## reaction Rh(EtCp)(chd)* → Rh(chd)* + (EtCp)* on Rh(211) precovered with 11.2 H per nm², 1.78 nm² cell, chd: 1,3-cyclohexadiene
harmonic transition-state theory on rev-vdW-DF2 results
remark: this method missed its lab check on clean surfaces' barriers; the saddle has no imaginary mode on a rigid slab; an earlier saddle may be higher; may be too fast, as any rise to the separated fragments isn't counted
log10 of the forward rate constant in s⁻¹ (200 °C): 11.4
log10 of the forward rate constant in s⁻¹ (300 °C): 11.7
log10 of the forward rate constant in s⁻¹ (400 °C): 11.9
log10 of the reaction probability per collision from the gas (300 °C, if the layer doesn't block it): 0.0